DFT results

PET-OMAD-S+D3(BJ) (machine-learned potential) predicts that 2H-WSSe in P63mc (+1% biaxial strain in the (0001) plane) has an elastic strain energy of 3.194 meV/atom and a half-trace of the in-plane stress tensor (compression negative) of 2.863 GPa.

r²SCAN predicts that KCu2BN2 in I4/mmm, no. 139 has a hole effective mass mh* harmonically averaged over directions of 1.264 m0.

r²SCAN+rVV10 predicts that AlB3N2P2 in P3m1, no. 156 has a computed bandgap energy of 0.85 eV.

PBE gives a 2D form of NbSe2 a density of states within about 0.2 eV of the Fermi energy of 0.908 states/eV per atom and an average in-plane Young's modulus of the sheet of 77.68 N/m.